{"formula": "cubic CdCsCl3", "xc": "r2SCAN+rVV10", "single-axis rms displacement u_rms (Cs, 0 K) [Å]": 0.051, "single-axis rms displacement u_rms (Cd, 0 K) [Å]": 0.041, "single-axis rms displacement u_rms (Cl, 0 K) [Å]": 0.068}
{"formula": "farringtonite-type Co3(PO4)2", "sg": "P21/c", "xc": "r2SCAN+U", "single-axis rms displacement u_rms (Co, 0 K) [Å]": 0.043, "single-axis rms displacement u_rms (P, 0 K) [Å]": 0.040, "single-axis rms displacement u_rms (O, 0 K) [Å]": 0.058}
{"formula": "Rh3La", "sg": "R-3m", "xc": "DFT-r2SCAN", "single-axis rms displacement u_rms (La, 0 K) [Å]": 0.038, "single-axis rms displacement u_rms (Rh, 0 K) [Å]": 0.039}
{"formula": "ZrCu5", "sg": "F-43m", "xc": "DFT-r2SCAN", "single-axis rms displacement u_rms (Zr, 0 K) [Å]": 0.038, "single-axis rms displacement u_rms (Cu, 0 K) [Å]": 0.043}
{"formula": "Hg3Se2Cl2", "sg": "I213", "xc": "r2SCAN+rVV10", "single-axis rms displacement u_rms (Hg, 0 K) [Å]": 0.045, "single-axis rms displacement u_rms (Se, 0 K) [Å]": 0.047, "single-axis rms displacement u_rms (Cl, 0 K) [Å]": 0.067}
{"formula": "Ga5Co4Mn", "sg": "P4/mmm", "xc": "DFT-r2SCAN", "single-axis rms displacement u_rms (Mn, 0 K) [Å]": 0.043, "single-axis rms displacement u_rms (Co, 0 K) [Å]": 0.041, "single-axis rms displacement u_rms (Ga, 0 K) [Å]": 0.038}
{"formula": "BiSe2", "sg": "C2/m", "xc": "r2SCAN+rVV10", "single-axis rms displacement u_rms (Bi, 0 K) [Å]": 0.039, "single-axis rms displacement u_rms (Se, 0 K) [Å]": 0.047}
{"formula": "SiSe", "sg": "Cmc2_1", "xc": "r2SCAN+rVV10", "single-axis rms displacement u_rms (Si, 0 K) [Å]": 0.051, "single-axis rms displacement u_rms (Se, 0 K) [Å]": 0.049}
{"formula": "LiNaSiF6", "sg": "P312", "xc": "DFT-r2SCAN", "single-axis rms displacement u_rms (Na, 0 K) [Å]": 0.066, "single-axis rms displacement u_rms (Li, 0 K) [Å]": 0.087, "single-axis rms displacement u_rms (Si, 0 K) [Å]": 0.046, "single-axis rms displacement u_rms (F, 0 K) [Å]": 0.063}
{"formula": "Y4CaSi3O13", "sg": "P6_3", "xc": "DFT-r2SCAN", "single-axis rms displacement u_rms (Ca, 0 K) [Å]": 0.049, "single-axis rms displacement u_rms (Y, 0 K) [Å]": 0.036, "single-axis rms displacement u_rms (Si, 0 K) [Å]": 0.040, "single-axis rms displacement u_rms (O, 0 K) [Å]": 0.058}
{"formula": "BiGdO4", "sg": "C2/c", "xc": "DFT-r2SCAN", "single-axis rms displacement u_rms (Gd, 0 K) [Å]": 0.031, "single-axis rms displacement u_rms (Bi, 0 K) [Å]": 0.028, "single-axis rms displacement u_rms (O, 0 K) [Å]": 0.057}
{"formula": "AgZn2BO4", "sg": "I-42m", "xc": "DFT-r2SCAN", "single-axis rms displacement u_rms (Ag, 0 K) [Å]": 0.044, "single-axis rms displacement u_rms (Zn, 0 K) [Å]": 0.043, "single-axis rms displacement u_rms (B, 0 K) [Å]": 0.051, "single-axis rms displacement u_rms (O, 0 K) [Å]": 0.054}